## gas-phase reaction BCl2(OMe) → BCl2 + OMe
PBE0-D3(BJ) results
d_reactant(B-O), leaving ligand: 1.332 Å
overall Wiberg-Mayer bond order between the leaving ligand and the rest of the complex: 1.20
relaxed force constant of the cleaved bond, before cleavage: 689 N/m
total Bader charge of the departing ligand in the reactant complex: -0.77 e
electronic dissociation energy to unrelaxed fragments: 573 kJ mol⁻¹

## NO adsorbed on amorphous Si3N4 with 4.3 NH2 and 4.3 NH per nm², coverage 0.86 per nm², intact
r2SCAN+rVV10 results
remark: not checked against measurements; one small patch, and a learned potential made the glass; the surface is metastable, as it has a lower form
E_ads (negative for stable adsorption): -0.34 eV